DFT results

| compound | symmetry | functional | shear modulus [GPa] | Young's modulus [GPa] | measured |
|---|---|---|---|---|---|
| BaPtCuAl5 | Imm2 | DFT (r2SCAN) | 56 | 136 | - |
| Ti2NbO6 | Cmmm | DFT (r2SCAN) | 109 | 282 | - |
| NiAs-type NbS | P63/mmc | DFT (r2SCAN) | 104 | 263 | - |
| LaNb2Ge2 | I4/mmm | DFT (r2SCAN) | 51 | 133 | - |
| V2SnC MAX phase | P63/mmc | DFT (r2SCAN) | 82 | 204 | - |
| HfBi | Cmcm | DFT (r2SCAN) | 54 | 136 | - |
| GdMgIn | P-62m | DFT (r2SCAN) | 42 | 100 | - |
| Tb4CBi2 | I4/mmm | DFT (r2SCAN) | 31 | 81 | - |
| AlTaO4 | C2/m | r2SCAN+rVV10 | 87 | 229 | - |
| Zr2CdC | P63/mmc | DFT (r2SCAN) | 48 | 127 | - |
| ordered Mg0.2Zn0.8O | Cmc21 | DFT (r2SCAN) | 44 | 119 | - |
| SrAgP | P63/mmc | DFT (r2SCAN) | 40 | 98 | - |
| Cu2ZnSiS4 | Pc | r2SCAN+rVV10 | 38 | 101 | - |
| Hf4AlN2 | Cmcm | DFT (r2SCAN) | 106 | 267 | - |
| AgZn2InPo4 | I-42m | r2SCAN+rVV10 | 14 | 37 | - |
| Mg3InGaO6 | R3m | DFT (r2SCAN) | 59 | 156 | - |
| Ba3Bi4O12 | Im-3m | DFT (r2SCAN) | 74 | 185 | - |
| ordered MgGeAs1.5P0.5 | C2 | DFT (r2SCAN) | 31 | 79 | - |
| La2Pd2Ga | P4/mbm | DFT (r2SCAN) | 18 | 50 | - |
| La2Pd3Ga2 | Cmcm | DFT (r2SCAN) | 16 | 45 | - |
| MgNi3O4 | Pm-3m | r2SCAN+U | 116 | 292 | - |
| IrSb7Te16F48 | P1 | r2SCAN+rVV10 | 7 | 18 | - |
| Gd4Te7 | P2 | DFT (r2SCAN) | 29 | 74 | - |
| BaB6 | Pm-3m | DFT (r2SCAN) | 139 | 319 | Young's modulus 385 GPa (CaB6 type) |
| FeCo5Ga4 | R-3m | DFT (r2SCAN) | 96 | 247 | - |
| alpha-Ta5Si3 | I4/mcm | DFT (r2SCAN) | 146 | 362 | - |
| LaNi2In2 | C2/m | DFT (PBEsol) | 30 | 81 | - |
| La2CuInS5 | Pnma | DFT (r2SCAN) | 36 | 94 | - |
| Ti4C3P | R-3m | DFT (r2SCAN) | 157 | 380 | - |
| LaCu3Si2 | P6/mmm | DFT (r2SCAN) | 59 | 150 | - |
| Zr2Co2Zn | Immm | DFT (r2SCAN) | 49 | 132 | - |
| Zn7Ni8CrO16 | C2/m | r2SCAN+U | 84 | 220 | - |